DFT results

DFT (r2SCAN) gives the (331) surface of Fe2VSi [Fm-3m] a specific surface energy of 2.63 J/m².
optB86b-vdW predicts that HfCu [P4/nmm] has a magnetic moment per atom of 0.00 μ_B/atom.